At the r2SCAN0 level, Mg4AsPN6 (space group Cm) shows a calculated VBM–CBM gap of 5.59 eV.
At the DFT (LDA) level, Cs2PtF4Cl2 (space group I4/mmm) shows an ε∞ (isotropic average) of 2.857, a static refractive index n(0) averaged over directions of 1.690 and a signed birefringence (nε − nω) of 0.171.